First-principles data

According to r2SCAN meta-GGA, Ga substituting for Ag at the Σ9 (221)[1-10] symmetric tilt grain boundary in fcc Ag (one Ga atom per 0.51 nm² of boundary, pulled along its normal at 0 K with the lateral lattice held, 80-site bicrystal 5.8 Å across at its narrowest with boundaries 14 Å apart) (remark: not checked against measurements) has a last normal stress before it first gives way of 7.4 GPa.